Computed values

Sr₃Bi₂ (R3̄c, #167), (0001)-oriented surface, 10.8 Å thick film | HSE06 hybrid DFT | mean nearest-neighbour (NN) spacing 3.244 Å | film thickness t from the outermost nuclear positions 6.863 Å | shortest interatomic contact 3.177 Å
ZrS₂Br₂ (C2/m, #12), sheet, 3L | HSE06+D3 | mean nearest-neighbour (NN) spacing 2.417 Å | vertical distance between the top and bottom atoms 17.39 Å | average spacing between adjacent layers 6.725 Å
YAgSe2 (P-3m1), (11-20) surface, 4.0 Å film | HSE06 hybrid DFT | mean nearest-neighbour (NN) spacing 2.746 Å | film thickness t from the outermost nuclear positions 2.564 Å | shortest interatomic contact 2.735 Å
FeCoPt₂ (I4/mmm, #139), (100)-oriented surface, 7.5 Å thick film | GGA-PBEsol | mean nearest-neighbour (NN) spacing 2.555 Å | film thickness t from the outermost nuclear positions 5.601 Å | shortest interatomic contact 2.506 Å
In₃Ga₂P₂Sb₃ (R3m, #160), (112̄0)-oriented surface, 4.3 Å thick film | r2SCAN meta-GGA | mean nearest-neighbour (NN) spacing 2.537 Å | film thickness t from the outermost nuclear positions 3.214 Å | shortest interatomic contact 2.291 Å
Co₂Pd₆Ni (Fmmm, #69), (100)-oriented surface, 7.6 Å thick film | GGA-PBEsol | mean nearest-neighbour (NN) spacing 2.500 Å | film thickness t from the outermost nuclear positions 5.750 Å | shortest interatomic contact 2.458 Å
Au₂Ag₂SnBi (I4mm, #107), (100)-oriented surface, 4.1 Å thick film | r2SCAN meta-GGA | mean nearest-neighbour (NN) spacing 2.753 Å | film thickness t from the outermost nuclear positions 5.210 Å | shortest interatomic contact 2.735 Å
CeS2 (P4/nmm), (100) surface, 4.0 Å film | r2SCAN meta-GGA | mean nearest-neighbour (NN) spacing 2.738 Å | film thickness t from the outermost nuclear positions 2.550 Å | shortest interatomic contact 2.738 Å
NbRu₃Ge₂ (P4/mmm, #123), (110)-oriented surface, 4.2 Å thick film | r2SCAN meta-GGA | mean nearest-neighbour (NN) spacing 2.611 Å | film thickness t from the outermost nuclear positions 2.310 Å | shortest interatomic contact 2.598 Å
CaPd₂Sn (P6₃/mmc, #194), (101̄0)-oriented surface, 3.9 Å thick film | r2SCAN meta-GGA | mean nearest-neighbour (NN) spacing 2.697 Å | film thickness t from the outermost nuclear positions 2.634 Å | shortest interatomic contact 2.679 Å
Au₅Cu (P4/mmm, #123), (110)-oriented surface, 4.0 Å thick film | r2SCAN meta-GGA | mean nearest-neighbour (NN) spacing 2.743 Å | film thickness t from the outermost nuclear positions 2.068 Å | shortest interatomic contact 2.602 Å
Ba₂MgBi₂ (Cmc2₁, #36), (110)-oriented surface, 19.2 Å thick film | HSE06 hybrid DFT | mean nearest-neighbour (NN) spacing 3.137 Å | film thickness t from the outermost nuclear positions 18.85 Å | shortest interatomic contact 2.869 Å
WMo (P4/nmm, #129), (100)-oriented surface, 4.4 Å thick film | r2SCAN meta-GGA | mean nearest-neighbour (NN) spacing 2.573 Å | film thickness t from the outermost nuclear positions 2.049 Å | shortest interatomic contact 2.568 Å
La₅GaSe₄ (I4/m, #87), (100)-oriented surface, 19.2 Å thick film | r2SCAN meta-GGA | mean nearest-neighbour (NN) spacing 3.010 Å | film thickness t from the outermost nuclear positions 18.64 Å | shortest interatomic contact 2.888 Å
CdZn₃S₃Te (Cm, #8), (010)-oriented surface, 4.0 Å thick film | HSE06 hybrid DFT | mean nearest-neighbour (NN) spacing 2.327 Å | film thickness t from the outermost nuclear positions 3.484 Å | shortest interatomic contact 2.261 Å
Mg₃Y₂Au₄ (P3̄m1, #164), (112̄0)-oriented surface, 9.5 Å thick film | r2SCAN meta-GGA | mean nearest-neighbour (NN) spacing 2.794 Å | film thickness t from the outermost nuclear positions 7.283 Å | shortest interatomic contact 2.635 Å